First-principles data

DFT-r2SCAN predicts that interstitial B at the Σ9 (221)[1-10] symmetric tilt grain boundary in CsCl-type NiAl (one B atom per 0.25 nm² of boundary, pulled along its normal at 0 K with the lateral lattice held, 56-site bicrystal 4.0 Å across at its narrowest with boundaries 14 Å apart, strain counted from the clean bicrystal's length) (remark: a lower structure of the boundary may exist; not fully relaxed) has a largest void radius at 30% strain (measured to the nearest nucleus) of 3.1 Å and a maximum sideways shift between adjacent atoms at a strain of 30% of 2.2 Å.